Simulation summary

PBE0-D3(BJ) on r2SCAN+rVV10 geometries gives one NO molecule in hydrogenated amorphous silicon carbonitride (SiCN:H) with 39% H (modelled as Si36N22C28H54) (at one cell's lowest site, centred 2.76 Å from the nearest atom of the undisturbed glass, closest contact N to H 2.49 Å) (remark: not checked against measurements; the glass is a bond-switching model; the search can miss sites where the gas takes an electron or reacts) a ΔE_sol (free gas → dissolved state, negative if exothermic) of -0.31 eV.

r2SCAN+rVV10 on rev-vdW-DF2 geometries gives 1H-NbS2 monolayer, free-standing, with one top-side S point vacancy and one Rh atom (remark: not checked against measurements; noisy, as this method makes the sheet falsely magnetic) an energy barrier for passing through the monolayer from its lowest-energy site of 1.82 eV.

HSE06 on r2SCAN+rVV10 geometries predicts that tetragonal (P42/nmc) HfO2 with Al on 12.5% of the cation sites and compensating vacancies on 3.12% of the O sites, with the dopants clustered on neighbouring sites (stress-free, Hf28Al4O62 cell) (remark: not checked against measurements; the tetragonal cell is distorted, and is tetragonal only on average) has a computed electronic band gap (counting any defect levels) of 5.99 eV.

rev-vdW-DF2 predicts that the reaction MoCl5* + Si* → MoCl4* + SiCl* on Si-terminated tetragonal MoSi2(112) (remark: this method puts whole depositions too far uphill; the surface itself rearranges) has a Δ_rE for separately adsorbed species of 0.08 eV.

B2GP-PLYP-D3(BJ)//ωB97X-D3(BJ) predicts that gaseous AlMe3(C2H4) (name: (ethylene)trimethylaluminium) (remark: not checked against measurements) has an IP_vert of 9.30 eV, an adiabatic ionization energy of 8.29 eV, an EA_ad of 0.58 eV and an anion vertical detachment energy of 1.93 eV.

HSE06 at r2SCAN's lattice gives Al_Zn in zinc-blende SeZn (charge +1, Td symmetry, local vibrational mode: the only one, 3-fold degenerate) an ω_harm (64-site cell, 1 k-point) of 363 cm-1.

r²SCAN gives the Σ21 (541)[-111] symmetric tilt grain boundary in fcc Ir (remark: not checked against measurements; the work of separation may be too high; may not be converged) a work of separation per unit area of 4.41 J m⁻².

RPBE//r2SCAN+rVV10 predicts that the reaction O-H* + SiH2(NEt2)2 → O-SiH(NEt2)2* + H2 (first ligand exchange) on amorphous SiO2 with 4.1 × 10¹⁴ OH groups/cm² (1.45 nm² cell) (remark: not checked against measurements; one patch of a glass that a learned potential made) has a pre-reaction adsorption energy (negative = energetically favorable) of 0.23 eV, a net energy change from isolated reactants to isolated products of -0.48 eV, an E(separated products) − E(separated reactants) at the best site found of -0.65 eV, an energy change on going from infinitely separated reactants to surface-bound products, before any desorb of -0.44 eV and a desorption energy of the gaseous byproduct of -0.04 eV.

HSE06 + Boltzmann transport with a constant mean free path gives D0a NbNi3 (r2SCAN structure, axes a < c < b) (remark: the same calculation in r2SCAN missed its lab check; so anisotropic that a polycrystal's value can lie far from the mean) an apparent carrier density 1/(e·abs(⟨R_H⟩)) at 295 K of 3.39 ×10²² cm⁻³ and a Hall mobility per nanometre of carrier mean free path (T = 295 K) of 1.33 cm² V⁻¹ s⁻¹.

harmonic transition-state theory on optB88-vdW//rev-vdW-DF2 gives the reaction CH3CH2CH2CH3* → CH3CH2CH2CH2* + H* on Al/Ni-terminated NiAl(110) (remark: the same calculation in rev-vdW-DF2 missed its lab check on barriers) a 200 °C forward rate constant, log10(k/s⁻¹) of -2.1, a 300 °C forward rate constant, log10(k/s⁻¹) of 0.4, a 400 °C forward rate constant, log10(k/s⁻¹) of 2.1, a log10 of the reverse reaction rate per site in s⁻¹ at unit coverages and 300 °C of 7.7 and a log10 of the reaction probability per gas-surface collision at 300 °C of -11.4.

r2SCAN+rVV10 gives a Pca2_1 ZrO2 (100) slab in vacuum (6 cation layers) (polar axis c, with 1 HF taken up on each face per 26 Å² cell) (remark: not checked against measurements) an average Bader charge on the cations of cation plane 1, counting inwards from the surface (mean of the two sides) of 2.68 e, an average Bader charge on the cations of cation plane 2, counting inwards from the surface (mean of the two sides) of 2.68 e and an average Bader charge on the cations of cation plane 3, counting inwards from the surface (mean of the two sides) of 2.68 e.

r²SCAN gives an In atom (with a share of the trapped electrons; neighbours O at 2.05, 2.19 and 2.21 Å; nearest metal Zn at 2.64 Å; 4.04 Å from the defect) at interstitial H (charge -1; as a hydroxyl; nearest metals Zn at 2.4 Å, Zn at 2.6 Å, Zn at 2.7 Å, Zn at 2.7 Å and Zn at 2.9 Å) in indium zinc oxide (amorphous, 1 In per 1 Zn) (remark: not checked against measurements; a learned potential made the glass; it may ionize in a larger cell; metals trap two of the electrons, and in HSE06 such forms are almost never as stable as charge +1; includes a lasting rearrangement of the glass; without the cell's charged background, about 0.2 eV higher per unit of positive charge; with the core hole its sign may differ) an initial-state indium 1s core-electron binding energy minus its mean value in the film without defects of 0.01 eV and a change in the atom's initial-state In 1s binding energy on introducing the defect of 0.15 eV.

binary-encounter-Bethe (BEB) theory on Hartree-Fock orbitals with an ωB97M-V threshold gives gaseous SeHPh (name: hydrido(phenyl)selenium) (remark: not checked against measurements) a maximum total electron ionization cross section σ_max of 16.8 Å² and an electron energy at which the ionization cross section peaks of 70 eV.

ωB97M-V//ωB97X-D3(BJ) gives gaseous RhF5I (remark: spin-contaminated; a ground state's spin is unsure) an energy of the quartet relative to the doublet of 0.1 kJ/mol.

r2SCAN ΔSCF on r2SCAN+rVV10 geometries gives a C atom (bonded to H and 2 C) of intact adsorbed hexafluoroacetylacetone (enol) on fluorinated monoclinic HfO2(-111) surface (18.3 F/nm²) (coverage 0.76 per nm²) (remark: not checked against measurements; the surface is metastable, as it has a lower form; a bond of the surface opens) a ΔBE(C 1s) vs. C bonded to H and 2 C in Hhfac(g) of -0.02 eV, an initial-state part of the C 1s shift (relative to C bonded to H and 2 C in gaseous Hhfac) of 1.00 eV and a final-state (screening) part of the C 1s shift (relative to C bonded to H and 2 C in gaseous Hhfac) of -1.02 eV.

B2GP-PLYP-D3(BJ)//ωB97X-D3(BJ) gives the gas-phase ion-pair formation e⁻ + YCp2 → YCp⁺ + Cp⁻ + e⁻ (remark: not checked against measurements) a thermodynamic threshold energy at 0 K of 7.92 eV.

LAK on r2SCAN geometries gives an O atom (bonded to 2 In and 1 Ga; 3.95 Å from the defect) at an O vacancy holding one H (charge +1; as H on metal; the missing O was bonded to 4 In; nearest metals In at 2.2 Å, In at 2.3 Å, In at 2.4 Å, In at 2.5 Å and In at 3.7 Å) in indium gallium oxide (amorphous, 1 In per 1 Ga) (remark: such values missed their lab check; a learned potential made the glass) a nuclear quadrupole coupling constant C_Q of ¹⁷O of 5.12 MHz.

B3LYP-D4/C-PCM with no outer waters gives aqueous [VCl2(H2O)4]⁺ (octahedral, triplet) a minimum vanadium-to-chlorine bond distance of 2.338 Å, a longest V–Cl bond distance of 2.343 Å, a distance from V to the nearest coordinated water oxygen of 2.048 Å and a longest V–water bond distance of 2.067 Å.

PBEsol on r2SCAN geometries predicts that a single interstitial K atom in a-Al2O3 (charge +1, mean over cells) (remark: not checked against measurements; a learned potential made the glass; a lower path may be missing) has an overall barrier to travel 10 Å from the most stable position of 3.72 eV.

r²SCAN predicts that a Ga atom (bonded to 5 O; 3.48 Å from the defect) at an O vacancy holding one H (charge +1; as H on metal; the missing O was bonded to 3 Ga; nearest metals Ga at 1.7 Å, Ga at 1.9 Å, Ga at 2.5 Å, Ga at 3.1 Å and Ga at 3.5 Å) in non-crystalline Ga2O3 (remark: not checked against measurements; a learned potential made the glass; without the cell's charged background, about 0.2 eV higher per unit of positive charge; with the core hole its sign may differ) has an initial-state gallium 1s core-electron binding energy minus its mean value in the film without defects of -0.20 eV and a change in the atom's initial-state Ga 1s binding energy on introducing the defect of -0.03 eV.

PBEsol on r2SCAN geometries predicts that Au_i in CTi (No. 225) (remark: not checked against measurements; it pushes an atom of C off its site) has a solution energy of Au relative to bulk Au of 7.41 eV.

HSE06 predicts that V_C in cubic diamond (C) (charge -2, spin 1, about C3v symmetry, nucleus: C with 3 C at 1.49 to 1.50 Å, with the most spin, mean of 3 alike) has a carbon-13 contact hyperfine coupling of 139 MHz, a ¹³C anisotropic hyperfine parameter b (A∥ = a + 2b) of 27.9 MHz, a Voronoi spin population of the atom of 0.524 electrons, a net s-electron spin within the atom's projector augmented-wave sphere of 0.047 electrons and a p-projected spin magnetization within the atom's PAW sphere of 0.308 electrons.

LDA gives tetragonal (P42/nmc) ZrO2 with Si on 12.5% of the cation sites, with the dopants filling adjacent cation planes in turn, normal to the polar phase's c axis (stress-free, Zr28Si4O64 cell) (remark: not checked against measurements) a mean optical dielectric constant of 5.33.

ωB97M-V//ωB97X-D3(BJ) gives the gas-phase DEA reaction RuHCl3 + e⁻ → RuCl3⁻ + H (remark: not checked against measurements; a ground state's spin is unsure) a thermodynamic threshold energy at 0 K of -1.54 eV.